| Compound | Symmetry | Method | Result |
|---|---|---|---|
| Sn2NiCa | P21/m | r²SCAN | 3d-projected electron count per Ni site in the occupied bands 9.0; occupied Ni 3d band centre relative to EF -1.86 eV; 5s-projected electron count per Sn site in the occupied bands 1.5; occupied Sn 5s band centre relative to EF -7.63 eV; 5p-projected electron count per Sn site in the occupied bands 3.2; occupied Sn 5p band centre relative to EF -2.84 eV |
| Pd3Mg5 | P-62m | r²SCAN | electric field gradient Vzz at Pd -9.60 ×10²¹ V/m²; Pd quadrupolar asymmetry parameter ηQ 0.46; magnitude of e²qQ/h at the Pd site 153 MHz; highest nuclear quadrupole resonance frequency of palladium 44.3 MHz |
| C9H4N2O4Pb | P21/c | HSE | theoretical band gap 4.0 eV |
| AgP15 | P-1 | HSE | theoretical band gap 1.6 eV |